Simulation summary

crystal & symmetry & system & method & remark & result \\
\hline
Ga$_{2}$O$_{3}$ in the amorphous phase & - & O atom (bonded to 3 Ga; 2.89 Å from the defect) at an O vacancy holding two H (charge 0; as two H on metals; the missing O was bonded to 3 Ga; nearest metals Ga at 1.6 Å, Ga at 2.0 Å, Ga at 2.1 Å, Ga at 3.0 Å and Ga at 3.6 Å) & r²SCAN & not checked against measurements; a learned potential made the glass; with the core hole its sign may differ & O 1s binding energy shift without final-state effects, relative to the O average in the defect-free film -0.30 eV; O 1s BE shift (initial state only, same atom, defective minus pristine) -0.02 eV \\
the reaction Ti(CH3CH(CH3)O)4(g) → Ti(s) + 4 C2H2(g) + 4 CO(g) + 10 H2(g) & - & - & optB88-vdW//rev-vdW-DF2 & this method missed its lab check, putting depositions too far uphill & electronic reaction energy ΔE$_{r}$ 24.45 eV; Gibbs free energy of reaction at 200 °C and 1 bar partial pressure of each gas 10.35 eV; Gibbs free energy of reaction at 300 °C and 1 bar partial pressure of each gas 7.99 eV; Gibbs free energy of reaction at 400 °C and 1 bar partial pressure of each gas 5.61 eV \\
magnesium oxide & Fm$\bar{3}$m, cubic & Ti on the Mg site paired with a vacant Mg site, charge +2, spin 1, about C2v symmetry, nucleus: O with 5 Mg at 2.04 to 2.07 Å, 3.03 Å from the atom with the most spin, mean of 2 alike & DD-PBE0 on HSE06 geometries & HSE06, which gave the structure, may spread the hole too far & a$_{iso}$(¹⁷O) -6.54 MHz; anisotropic ¹⁷O hyperfine coupling constant b (A∥ = a + 2b) -6.32 MHz; ¹⁷O quadrupolar coupling constant C$_{Q}$ -0.94 MHz; net spin within the atom's Voronoi cell 0.080 electrons \\
wurtzite zinc oxide & P6$_{3}$mc, hexagonal & Al on the Zn site paired with Mg on the Zn site, charge +1, Cs symmetry, local vibrational mode: the highest of 9 & HSE06 at r2SCAN's lattice & its lab check passed, but had no case like this & vibrational frequency in the harmonic approximation 700 cm⁻¹ \\
zinc-blende aluminum arsenide & F$\bar{4}$3m, cubic & Al-on-As antisite defect, N↑ − N↓ equivalent to 3 μB at q = +1 and 2 μB at q = 0 & r²SCAN & such energies were too low in their lab check & vertical emission energy for radiative capture of an electron by the defect in charge state +1 1.00 eV; vertical optical ionization energy, electron to the conduction band, initial charge state 0 1.54 eV; vertical PL energy, valence band hole captured by the defect at q = 0 0.27 eV; vertical valence-band-to-defect transition energy, initial charge +1 0.81 eV \\
amorphous In-Ga-Zn-O (In:Ga:Zn = 5:1:6) & - & O atom (of a hydroxyl; neighbours Zn at 1.96 Å (which has 4 O), Zn at 1.99 Å (4 O), In at 2.18 Å (4 O); H at 1.008 Å; 1.01 Å from the defect) at interstitial H (charge +1; as a hydroxyl; nearest metals Zn at 2.4 Å, Zn at 2.4 Å, In at 2.6 Å, Ga at 2.7 Å and In at 2.9 Å) & r2SCAN with half a core hole & such values missed their lab check; a learned potential made the glass & chemical shift of the O K absorption edge onset vs. the same atom with the defect absent 2.31 eV; O K-edge XAS centroid shift vs. the same atom in the defect-free structure 1.53 eV \\
reaction Ni(iPr-dad)2(g) + 1/2 [AlCl3]2(g) + 3/2 H2(g) → NiAl(s) + 2 iPr-dad(g) + 3 HCl(g) & - & iPr-dad: 1,4-diisopropyl-1,4-diazabutadiene & rev-vdW-DF2 & this method missed its lab check, putting depositions too far uphill & electronic reaction energy ΔE$_{r}$ 3.15 eV; Gibbs free energy of reaction at 200 °C and 1 bar partial pressure of each gas 1.27 eV; Gibbs free energy of reaction at 300 °C and 1 bar partial pressure of each gas 0.90 eV; Gibbs free energy of reaction at 400 °C and 1 bar partial pressure of each gas 0.53 eV \\
4H-SiC(0001), with one OH on each top Si atom & - & band of the bend of OH bonded to Si (5 modes per cell) at the reacting site after the step O-H* + MoO2Cl2 → O-MoO2Cl* + HCl, 1.0 nm² cell & rev-vdW-DF2 & an idealized termination; the product may have lower forms & ω$_{harm}$ (intensity-weighted mean) 964 cm⁻¹ \\
YAl$_{3}$N$_{4}$ & Cm, monoclinic & Pt on the Al site, ordered-alloy cell, site 2a, N coordination number 4, mean interatomic distance to these N atoms 1.95 Å & HSE & spin-orbit coupling matters here, and is left out; less sure for a partly filled d or f shell; a charge may not be stable; the host's gap may be too narrow & (+/2+) thermodynamic transition level above the valence band edge 1.01 eV; (+/2+) thermodynamic transition level below the conduction band edge 2.72 eV; (0/+) thermodynamic transition level above the valence band edge 1.06 eV; (0/+) thermodynamic transition level below the conduction band edge 2.67 eV; (2-/-) thermodynamic transition level above the valence band edge 2.58 eV; (2-/-) thermodynamic transition level below the conduction band edge 1.15 eV \\
monoclinic hafnia & P2$_{1}$/c, monoclinic & C on the O site paired with Sr on the Hf site, charge -2, on the O site with 3 Hf at 2.04 to 2.14 Å, atom: C with 1 O at 1.61 Å, 3 Hf at 2.08 to 2.39 Å and 1 Sr at 2.63 Å, part of the defect & r2SCAN ΔSCF & such values missed their lab check & C 1s binding energy minus that of interstitial carbon in charge state +4 -10.11 eV; initial-state component of the C 1s XPS chemical shift, referenced to the carbon interstitial in the +4 charge state -8.95 eV; C 1s XPS shift due to final-state effects (referenced to interstitial carbon in the +4 charge state) -1.16 eV \\
N$_{2}$H$_{4}$(ads) on Ru(0001) at a preadsorbed DMBD coverage of 1.3 nm⁻² & - & 1.59 nm² cell, dmbd: 2,3-dimethylbutadiene & rev-vdW-DF2 & this method missed its lab check on clean surfaces & E$_{ads}$ (negative if bound) -1.47 eV \\
vapor-phase conversion of Pt(CH$_{3}$)$_{2}$(CO)$_{2}$ and CH$_{3}$ into Pt(CH$_{2}$)(CH$_{3}$)(CO)$_{2}$ and CH$_{4}$ by an abstraction mechanism & - & - & ωB97X-D3(BJ) & - & doublet TS entropy relative to isolated reactants (T = 298 K, p = 1 bar) -133.8 J/(mol K); ZPE correction to the doublet barrier height measured from the isolated reactants -2.0 kJ mol⁻¹ \\
Pd2Si & P-62m & Be migration by the vacancy mechanism, on Pd's site, paired with a vacancy of Pd, rich limits set by the pure elements or spontaneous vacancies, ignoring other compounds & optB86b-vdW on r2SCAN geometries & the same calculation in r2SCAN missed its lab check; the whole cell distorts, so it may depend on the cell's size; diffusion in real samples may be far faster & activation energy of diffusion with equilibrium vacancies, Pd-rich 2.45 eV; activation energy of diffusion with equilibrium vacancies, Si-rich 1.44 eV \\
alpha-aluminum oxide & - & Mg on the Al site paired with Zr on the Al site, charge -1, spin 1/2, about C1 symmetry, nucleus: O with 2 Al at 1.78 to 1.89 Å, 1 Mg at 1.98 Å and 1 Zr at 2.15 Å, 2.15 Å from the atom with the most spin & HSE & - & ¹⁷O HFC principal value A$_{ii}$ (lowest in magnitude) -1.82 MHz; ¹⁷O principal hyperfine coupling constant (middle by magnitude) -1.86 MHz; ¹⁷O principal hyperfine coupling constant (largest in magnitude) -12.2 MHz; core-polarization contribution to the ¹⁷O isotropic hyperfine coupling constant 1.43 MHz \\
reaction of the OH⁻ anion with In(OH)$_{2}$(H$_{2}$O)–AsH$_{2}$ (model compound for InAs) that cleaves the In–As linkage in water & - & with 1 more explicit water and 1 M etchant, by hydrolysis & r2SCAN-D4/SMD//B3LYP-D4 & this method missed its lab check; the metal has fewer neighbors than in many solids, so may react far more easily than its film; the metal may hold too few waters; with so few waters the barrier may be far off; ωB97M-V's barriers on metals are below measured ones & overall free-energy barrier ΔG‡ (25 °C, largest climb from the reactants or any earlier minimum) 104.9 kJ mol⁻¹; decadic logarithm of the Eyring–Polanyi rate per bond in s⁻¹ at 25 °C with etchant at 1 mol dm⁻³ -5.6 \\
gaseous TiMeF & - & name: fluoro(methyl)titanium & G0W0@ωB97X-D3(BJ)//ωB97X-D3(BJ) & not checked against measurements & electron binding energy of occupied level 7, numbered downward from the highest with degenerate levels taken together 14.0 eV; electron binding energy of occupied level 8, numbered downward from the highest with degenerate levels taken together 14.5 eV; electron binding energy of occupied level 9, numbered downward from the highest with degenerate levels taken together 21.4 eV; electron binding energy of occupied level 10, numbered downward from the highest with degenerate levels taken together 34.6 eV \\